Computed values

[PBE+D3] AlBN2, sheet (remark: doubtful: the cell and its end members may not have kept one structure): mixing energy relative to isostructural BN and AlN sheets = 292.4 meV/atom